Q: What does vdW-DF-cx give for trigonal VPtS₂Se₂ in P-3m1, #164 (+1.6% biaxial strain in the (0001) plane, other dimensions held)?
A: The N(E) within ~0.4 eV of E_F is 0.488 states/eV per atom, the spin polarization ratio near the Fermi energy is 73.34 % and the maximum spin magnetic moment on a single atom is 1.344 Bohr magnetons.

Task: estimate the GGA-PBE result for hP12-tungsten diboride (-0.8% biaxial strain in the (10-10) plane).
Answer: N(E) within ~0.4 eV of E_F 0.273 states/eV per atom, total energy per atom referenced to zero strain 2.952 meV/atom and avg. in-plane stress (+ = tension) -6.181 GPa

Task: estimate the revPBE+D3(BJ) result for orthorhombic AgAu₃O₈ in Amm2, #38 (on the lattice of AgCu3O8).
Answer: N(E) within ~0.4 eV of E_F 0.487 states/eV per atom

Q: What does AM05 give for trigonal NbSiC₂ in P3m1, #156?
A: The N(E) within ~0.4 eV of E_F is 0.292 states/eV per atom.

Task: estimate the GGA-PBEsol result for tetragonal HfVN₂ in P4/mmm, #123 (spins ferromagnetic).
Answer: N(E) within ~0.4 eV of E_F 0.689 states/eV per atom, spin polarization ratio near the Fermi energy 32.27 % and maximum spin magnetic moment on a single atom 0.830 Bohr magnetons

Task: estimate the LAK result for HfW2TiO8 in Pmmm.
Answer: N(E) within ~0.4 eV of E_F 0.568 states/eV per atom

Q: What does GGA-PBE give for trigonal PbSi₂C₂Sn in P3m1, #156 (on the lattice of GeSi2C2Sn)?
A: The N(E) within ~0.4 eV of E_F is 0.299 states/eV per atom.

Q: What does revPBE give for trigonal RuNi₇Si₄ in P-3m1, #164 (remark: doubtful: the average over energy may be far from the value at the Fermi level itself, and can even change the other way)?
A: The N(E) within ~0.4 eV of E_F is 0.572 states/eV per atom.

Q: What does GGA-PBE give for hexagonal Sr₃FeN₃ in P6₃/m, #176?
A: The N(E) within ~0.4 eV of E_F is 0.244 states/eV per atom and the maximum spin magnetic moment on a single atom is 1.450 Bohr magnetons.

Q: What does GGA-PBEsol give for hexagonal B₃V₃N₈ in P-6, #174 (-4.5% uniaxial strain along [1-100])?
A: The N(E) within ~0.4 eV of E_F is 0.156 states/eV per atom, the total energy per atom referenced to zero strain is 12.12 meV/atom and the σ (uniaxial, tension positive) is -8.716 GPa.

Q: What does GGA-PBE give for monoclinic Ge₄S₅TeSe₂ in Cm, #8 (on the lattice of Sn4S5TeSe2) (remark: doubtful)?
A: The N(E) within ~0.4 eV of E_F is 0.296 states/eV per atom.

Q: What does GGA-PBEsol give for monoclinic Ta₅NbN₆ in Cm, #8 (remark: doubtful)?
A: The N(E) within ~0.4 eV of E_F is 0.119 states/eV per atom.

Task: estimate the DFT-LDA result for hexagonal Nb₅MoN₆ in P-6m2, #187 (-1% biaxial strain in the (0001) plane).
Answer: N(E) within ~0.4 eV of E_F 0.276 states/eV per atom, total energy per atom referenced to zero strain 5.149 meV/atom and avg. in-plane stress (+ = tension) -7.931 GPa

Task: estimate the GGA-PBE result for orthorhombic HfWS₅ in Pmn2₁, #31 (at 2.5 GPa).
Answer: N(E) within ~0.4 eV of E_F 0.356 states/eV per atom

Q: What does r2SCAN meta-GGA give for cubic PdNi in Fd-3m, #227?
A: The N(E) within ~0.4 eV of E_F is 1.055 states/eV per atom, the spin polarization ratio near the Fermi energy is -67.97 %, the maximum spin magnetic moment on a single atom is 0.955 Bohr magnetons and the ΔE relative to the R-3m configuration is 33.50 meV/atom.

Task: estimate the vdW-DF2 result for Au4In7Sb in Amm2 (remark: doubtful).
Answer: N(E) within ~0.4 eV of E_F 0.323 states/eV per atom